Calculated properties

(HF)(NF3) (P21) was studied in BSE on r2SCAN, where its N K-edge XLD equals 11.109 Mb and its BSE core-exciton binding energy of the first N K-edge peak equals 9.1 eV.
Within BSE on r2SCAN, NF8Br (#8) is found to have a N K-edge XLD of 19.167 Mb and a BSE core-exciton binding energy of the first N K-edge peak of 5.4 eV.
(NO)(BrF6) (R3) was studied in BSE on r2SCAN, where its N K-edge XLD equals 25.937 Mb and its BSE core-exciton binding energy of the first N K-edge peak equals 7.7 eV.
Within BSE on r2SCAN, H3O4N (#146) is found to have a N K-edge XLD of 21.730 Mb and a BSE core-exciton binding energy of the first N K-edge peak of 7.1 eV.
(HF)(NOF3) (P21) was studied in BSE on r2SCAN, where its N K-edge XLD equals 19.385 Mb and its BSE core-exciton binding energy of the first N K-edge peak equals 6.9 eV.
NO2BrF6 (#1) was studied in BSE on r2SCAN, where its N K-edge XLD equals 22.093 Mb and its BSE core-exciton binding energy of the first N K-edge peak equals 6.9 eV.
H3F6N (#148) was studied in BSE on r2SCAN, where its N K-edge XLD equals 16.366 Mb and its BSE core-exciton binding energy of the first N K-edge peak equals 9.5 eV.
Within BSE on r2SCAN, (NO)(BrF4) (I4cm) is found to have a N K-edge XLD of 25.456 Mb and a BSE core-exciton binding energy of the first N K-edge peak of 6.4 eV.
Within BSE on r2SCAN, NO3Br (#4) is found to have a N K-edge XLD of 12.362 Mb and a BSE core-exciton binding energy of the first N K-edge peak of 5.6 eV.
Within BSE on r2SCAN, NH3OF4 (#146) is found to have a N K-edge XLD of 26.536 Mb and a BSE core-exciton binding energy of the first N K-edge peak of 9.1 eV.